Computed values

With transition-state theory on ωB97M-V//r2SCAN+rVV10, we obtain for the reaction O-Ni(C5H5)* + H2O → O-Ni(OH)* + CpH (co-reactant's ligand exchange; following O-H* + NiCp2 → O-Ni(C5H5)* + CpH; the grafted Ni is bonded to one O of the surface) on α-cristobalite SiO₂(101) surface with a single-silanol density of 4.9 nm⁻² (surface cell area 1.63 nm²) (remark: r2SCAN+rVV10 missed its lab check on barriers; a higher saddle may lie on the way) a log10 k_ads→TS (k in s⁻¹) at 300 °C of 1.3 and a log10 k_ads→TS (k in s⁻¹) at 400 °C of 3.0.